At the RPBE//rev-vdW-DF2 level, H transfer from adsorbed HCOOH to the surface, leaving adsorbed COOH, on Ir(111) already bearing 1.9 MeCp ligands per square nanometer (periodic surface cell of 1.61 square nanometres) shows an E_a,rev (from separately adsorbed products) of 1.19 eV.